Computed values

| compound | space group | system | method | remark | result |
|---|---|---|---|---|---|
| YAl3N4 | Cm | interstitial Ru, an ordered alloy | r2SCAN | the guest may have taken a host atom's site; this charge state isn't settled | shortest Ru–N bond length, q = +2 1.95 Å |
| wurtzite InN | P6<sub>3</sub>mc | point defect Ru<sub>In</sub> | r2SCAN | - | shortest Ru–N bond length, q = +3 1.89 Å; displacement of Ru from the lattice site in charge state +3 0.01 Å; shortest Ru–N bond length, q = +2 1.92 Å; displacement of Ru from the lattice site in charge state +2 0.03 Å |